formula, symmetry, system, theory, remark, electron effective mass [electron masses]
Ca2BiIO6, No. 146, -, DFT-PBEsol, doubtful, 0.65
AgHBrI, No. 6, -, DFT (r2SCAN), -, 0.40
Pb3MgSnS5, R3m, -, DFT (r2SCAN), -, 0.28
Ba3HfTi2O9, No. 164, -, DFT (r2SCAN), -, 0.70
InGa2AlSb4, No. 82, -, DFT (r2SCAN), -, 0.04
NaLi2Lu3S6, No. 12, -, vdW-DF-C09, doubtful, 0.43
LiLa2AuO2Te2, P-4m2, -, DFT (r2SCAN), doubtful: two programs disagree under PBEsol, 3.03
CdZn2STe2, No. 119, -, DFT (r2SCAN), -, 0.12
ScSn2TaO6, No. 38, -, DFT (r2SCAN), -, 0.39
KGeO2H, No. 63, -, DFT (r2SCAN), -, 0.95
Sr2MgSe3, No. 164, -, TASK, -, 0.42
Mg2HfTiO6, No. 146, -, DFT-PBEsol, doubtful, 3.66
MgTl2Se4, No. 111, -, DFT (r2SCAN), -, 0.10
Mg6TeS5, No. 6, -, EV93, -, 0.30
Sn3PtS3Se5, No. 156, -, r2SCAN+rVV10, -, 0.49
MgAs2O4, No. 12, -, DFT (r2SCAN), doubtful, 0.72
ZnB2GeO6, No. 148, -, DFT-PBEsol, -, 0.61
Ba2AuN, No. 166, -, HLE16, doubtful, 0.39
MgCdAt4, I41/a, -, r2SCAN+D4, -, 0.20
Cs2MgSiTe4, No. 121, -, rMS-RPBEl, -, 0.67
CaPtWO6, P312, -, vdW-DF-C09, -, 3.31
Ag2InGaGeO6, No. 5, -, DFT-PBEsol, -, 0.39
Mg3BN3, No. 123, started as P4/mmm, AM05, doubtful: the gap is so narrow that the bands may be inverted, 0.25
CuH4WNS4, No. 82, -, HSE06+D3(BJ), -, 2.54